Calculated properties

[DFT-HSE06] Ru8Si (I4/mmm), +1.2% uniaxial strain along [110]: computed electronic band gap = 0.0 eV
[HSE06+D3] C₇H₄Cl₂O (P2₁), under biaxial strain of +1.5% in the (001) plane: computed electronic band gap = 3.8 eV
[DFT-HSE06] KBrCl₆ (C2/m): computed electronic band gap = 3.1 eV
[GLLB-SC] CdH₁₂TeO₉ (R3), under 4.5 GPa pressure: computed electronic band gap = 7.1 eV